We ran RPBE on Cu substituting for Al at the (101)[010] symmetric tilt grain boundary in θ-CuAl2 (one antisite atom per 0.92 nm²) (remark: not checked against measurements; a lower structure of the clean boundary exists) and found that its segregation energy from a substitutional site in bulk CuAl2 (negative if bound) (most stable site) is -0.48 eV.